DFT results

W2C [P-31m], dissolved Fe, rich limits set by the pure elements or spontaneous vacancies, ignoring other compounds | PBEsol on r²SCAN geometries (remark: not checked against measurements) | equilibrium activation energy for diffusion by the interstitial mechanism, relative to its most stable site (W-rich limit): 4.19 eV | equilibrium activation energy for diffusion by the interstitial mechanism, relative to its most stable site (C-rich limit): 4.30 eV
ZrSi2 [Cmcm, #63], Li impurity, chemical-potential range limited by precipitation of the pure elements or by vacancies forming spontaneously, without other compounds as competing phases | DFT-r2SCAN (remark: not checked against measurements) | equilibrium activation energy for diffusion by the interstitial mechanism, relative to its most stable site (Zr-rich limit): 3.40 eV | equilibrium activation energy for diffusion by the interstitial mechanism, relative to its most stable site (Si-rich limit): 2.61 eV
TiC [Fm-3m, #225], Cr impurity, chemical-potential range limited by precipitation of the pure elements or by vacancies forming spontaneously, without other compounds as competing phases | RPBE on r²SCAN geometries (remark: not checked against measurements) | equilibrium activation energy for diffusion by the interstitial mechanism, relative to its most stable site (Ti-rich limit): 6.18 eV | equilibrium activation energy for diffusion by the interstitial mechanism, relative to its most stable site (C-rich limit): 6.69 eV
Ta2C [P-3m1, #164], Pd impurity, chemical-potential range limited by precipitation of the pure elements or by vacancies forming spontaneously, without other compounds as competing phases | DFT-r2SCAN (remark: not checked against measurements) | equilibrium activation energy for diffusion by the interstitial mechanism, relative to its most stable site (Ta-rich limit): 6.51 eV | equilibrium activation energy for diffusion by the interstitial mechanism, relative to its most stable site (C-rich limit): 7.61 eV
TiN [Fm-3m, #225], Cd impurity, chemical-potential range limited by precipitation of the pure elements or by vacancies forming spontaneously, without other compounds as competing phases | PBEsol on r²SCAN geometries (remark: not checked against measurements) | equilibrium activation energy for diffusion by the interstitial mechanism, relative to its most stable site (Ti-rich limit): 9.50 eV | equilibrium activation energy for diffusion by the interstitial mechanism, relative to its most stable site (N-rich limit): 12.04 eV
Nb4N3 [I4/mmm, #139], Re impurity, chemical-potential range limited by precipitation of the pure elements or by vacancies forming spontaneously, without other compounds as competing phases | PBEsol on r²SCAN geometries (remark: not checked against measurements; this route is in doubt) | equilibrium activation energy for diffusion by the interstitial mechanism, relative to its most stable site (Nb-rich limit): 7.85 eV | equilibrium activation energy for diffusion by the interstitial mechanism, relative to its most stable site (N-rich limit): 9.88 eV
RhSi [Pnma], dissolved Ta, rich limits set by the pure elements or spontaneous vacancies, ignoring other compounds | RPBE on r²SCAN geometries (remark: not checked against measurements) | equilibrium activation energy for diffusion by the interstitial mechanism, relative to its most stable site (Rh-rich limit): 4.20 eV | equilibrium activation energy for diffusion by the interstitial mechanism, relative to its most stable site (Si-rich limit): 4.37 eV
WC [P-6m2, #187], In impurity, chemical-potential range limited by precipitation of the pure elements or by vacancies forming spontaneously, without other compounds as competing phases | DFT-r2SCAN (remark: not checked against measurements) | equilibrium activation energy for diffusion by the interstitial mechanism, relative to its most stable site (W-rich limit): 10.38 eV | equilibrium activation energy for diffusion by the interstitial mechanism, relative to its most stable site (C-rich limit): 10.84 eV